alpha-Ge, In on a lattice site (InGe), at the measured lattice, charge -1, atom: Ge with 3 Ge at 2.43 Å and 1 In at 2.55 Å, 2.6 Å from the defect / r2SCAN / ground-state Bader charge of Ge: -0.12 e / shift in the QTAIM atomic charge of Ge from its value in the defect-free crystal: -0.12 e